DFT results

HISS+SOC run on Mg3Y3Pt2Al (P-62m) finished: computed energy band gap = 0.00 eV
PBE0-1/3 run on MnPtS4 (P2/m) finished: computed energy band gap = 1.00 eV
hybrid DFT (HSE06) run on CuFeSb (R3m) finished: computed energy band gap = 0.00 eV
hybrid DFT (HSE06) run on ordered In2SSe0.5Te1.5 (Imm2) finished: computed energy band gap = 0.00 eV